According to r²SCAN, the (011) surface of HfAu3 [Pmmn] has a work function of 4.93 eV.

At the r²SCAN level, the (01-11) Cu2Au surface [P-3m1, no. 164] shows a work function of 5.02 eV.

At the r²SCAN level, the (221) perovskite-type TmRh3B surface shows a work function of 4.27 eV.

According to r²SCAN, the (130) Ti4GaN2 surface [Cmcm, no. 63] has a work function of 3.83 eV.